Calculated properties

r²SCAN+rVV10//rev-vdW-DF2 predicts that the reaction CH3CH2OH* → CH3CH2O* + H* on Ru(0001) precovered with 1.3 cod per nm² (1.59 nm² cell, cod: 1,5-cyclooctadiene) (remark: the same calculation in rev-vdW-DF2 missed its lab check on clean surfaces' barriers; any barrier to entering the layer is left out) has an energy of the transition state relative to the gas-phase reactant of -0.21 eV. RPBE//rev-vdW-DF2 predicts that the reaction SiH3N(CH3)2* → SiH2N(CH3)2* + H* on Ni/Si-terminated NiSi(111) precovered with 2.6 PF3 per nm² (1.16 nm² cell) (remark: the saddle has no imaginary mode on a rigid slab; the layer rearranges into a higher form than its reference, and a lower one may exist) has an energy of the transition state relative to the gas-phase reactant of 1.01 eV. r²SCAN+rVV10//rev-vdW-DF2 gives the reaction MoCp2Cl2* → Mo(cyclo[CCHCHCHCH])CpCl2* + H* on Mo(110) precovered with 11.4 H per nm² (simulation cell of 1.75 nm² in the surface plane) (remark: the same calculation in rev-vdW-DF2 missed its lab check on clean surfaces' barriers; any barrier to entering the layer is left out) an energy of the transition state relative to the gas-phase reactant of -1.60 eV. RPBE//rev-vdW-DF2 gives the reaction NbCl5* → NbCl4* + Cl* on Si-terminated NbSi2(10-12) precovered with 3.3 N(CH3)2 per nm² (1.53 nm² cell) (remark: the saddle has no imaginary mode on a rigid slab; the surface itself rearranges; the layer rearranges into a higher form than its reference, and a lower one may exist; the search may have missed a lower arrangement of the layer) an energy of the transition state relative to the gas-phase reactant of 1.36 eV and an energy of the transition state less that on the clean surface, both relative to the gas of 1.89 eV. rev-vdW-DF2 predicts that bond scission in Ti(CH3)Cl3* yielding Ti(CH2)Cl3* + H* on Al-terminated Al3Ti(110) after adsorption of an additional 17.1 Al atoms nm⁻² (simulation cell of 1.4 nm² in the surface plane) (remark: this method missed its lab check on clean surfaces' barriers; DFT didn't follow the whole path) has an energy of the transition state relative to the gas-phase reactant of -0.17 eV. RPBE//rev-vdW-DF2 predicts that the reaction Ir(C2H4)2(acac)* → Ir(C2H4)2* + acac* on Ir(111) precovered with 6.2 CH3 per nm² (1.61 nm² cell, acac: acetylacetonate) has an energy of the transition state relative to the gas-phase reactant of 5.01 eV. rev-vdW-DF2 predicts that the reaction Si2H6* → SiH3SiH2* + H* on Si-terminated tetragonal WSi2(112) precovered with 9.6 CO per nm² (simulation cell of 1.24 nm² in the surface plane) (remark: this method missed its lab check on clean surfaces' barriers; the layer has a lower arrangement that the search missed; the surface itself rearranges; counts from the reactant's rearranged layer; the search may have missed a lower arrangement of the layer; may include a further rebuilding of the surface; the layer is metastable; the top lies below the separated reactants or products) has an energy of the transition state relative to the gas-phase reactant of 0.58 eV and an energy of the transition state less that on the clean surface, both relative to the gas of 0.69 eV.